Simulation summary

formula, space group, system, functional, theoretical bandgap [eV]
InTe (indium(II) telluride), -, "isolated sheet, two monolayers stacked with a 180° twist, tellurium over hollow sites", HSE06@PBE, 1.44
tetragonal SrCa, P4/mmm, 1/1 superlattice, DFT (PBE), 0.00
WS2 (tungsten(IV) sulfide), -, "isolated sheet, bilayer, one layer rotated by 180°, S directly above W", HSE06 hybrid DFT, 1.96
orthorhombic In3NAs2, Imm2, -, PBE+D3, 0.00
tetragonal BaPbHfSnO6, P4/mmm, 2/2 superlattice, r2SCAN meta-GGA, 2.78
tetragonal Sn4TeSSe2, P4/mmm, 3/3 superlattice, DFT (PBEsol), 0.00
monoclinic HfZrCN, C2/m, 1/1 superlattice, PBEsol+SOC, 0.00
orthorhombic TaNbW4, Cmmm, 1/1 superlattice, vdW-DF-C09, 0.00